First-principles data

compound  case  theory  remark  average ionization potential of the two surfaces [eV]  average electron affinity (EA) of the top and bottom surfaces [eV]  computed VBM–CBM gap (counting any surface states) [eV]
a free-standing (011) film of 8 cation layers cut from monoclinic (P21/c) ZrO2  bare  one-shot HSE06 on r2SCAN+rVV10 orbitals and geometries  not checked against measurements; the k-mesh can miss a band edge  7.06  1.68  5.4